compound, space group, method, elastic shear modulus [GPa], Young modulus [GPa]
Mg2Fe3Al, R-3m, r2SCAN, 53, 133